Simulation summary

* OH-terminated amorphous InGaZnO4 (6.9 OH nm⁻²), reaction O-H* + SiHCl3 → O-SiHCl2* + HCl (first ligand exchange), simulation cell of area 1.16 nm²: transition-state theory on r²SCAN+rVV10 (remark: this method missed its lab check on barriers; a higher saddle may lie on the way; one patch of a glass that a learned potential made; other bonds change too) decadic logarithm of the unimolecular rate constant (s⁻¹) for reaction of the adsorbed complex at 100 °C -0.4, decadic logarithm of the unimolecular rate constant (s⁻¹) for reaction of the adsorbed complex at 200 °C 2.5, decadic logarithm of the unimolecular rate constant (s⁻¹) for reaction of the adsorbed complex at 300 °C 4.5, decadic logarithm of the unimolecular rate constant (s⁻¹) for reaction of the adsorbed complex at 400 °C 5.8
* reaction TiO(CH3CH(CH3)O)3* → Ti(CH3CH(CH3)O)3* + O* on N/Ti-terminated TiN(100): rev-vdW-DF2 (remark: this method missed its lab check) transition-state energy relative to the adsorbed reactant 2.48 eV
* alpha-As2Te3 (No. 12), Co(As) center, Wyckoff position 4i, 6-fold coordinated by Te at 2.88 Å on average, chemical potentials chosen to minimize the formation energy, μ_Co = -1.19 eV and μ_As = -0.02 eV referenced to the elements: r²SCAN+rVV10 with HSE06 band edges (remark: not checked against measurements) E_form at the VBM (q = 0) 1.03 eV, E_form at the VBM (q = -1) 1.81 eV, E_form (EF at midgap) 1.03 eV
* 4H-SiC, Mo(i) center, 4H polytype, charge +2, spin 1, about Cs symmetry, nucleus: Mo with 6 C at 2.13 to 2.30 Å and 6 Si at 2.20 to 2.57 Å, part of the defect and with the most spin: HSE (remark: transition-metal guests' couplings missed their lab check; the ground state is unsure; the orbital term is left out, and may be large) ⁹⁵Mo principal hyperfine coupling constant of smallest magnitude 33.3 MHz, ⁹⁵Mo hyperfine A-tensor eigenvalue with the middle absolute value 59.0 MHz, ⁹⁵Mo HFC tensor principal component (largest in magnitude) 67.0 MHz, ⁹⁵Mo isotropic HFCC due to spin polarization of the core electrons 10.4 MHz